First-principles data

compound & system & functional & remark & result \\
\hline
CO/CoSi2(111) (Si-terminated) & - & RPBE//rev-vdW-DF2 & the same calculation in rev-vdW-DF2 missed its lab check on binding energies & ΔG_ads (harmonic approximation, 200 °C, 10 Pa) 0.02 eV; ΔG_ads (harmonic approximation, 300 °C, 10 Pa) 0.25 eV; ΔG_ads (harmonic approximation, 400 °C, 10 Pa) 0.48 eV \\
h-BN on monolayer MoS2 & mean line of the regular S atoms inside the monolayer MoS2 in a stack & PBEsol ΔSCF on HSE06+D3(BJ) geometries & one small model of the interface & core-level S 2p3/2 binding energy (from the valence band maximum of monolayer MoS2, calibrated to one measured line) 161.33 eV \\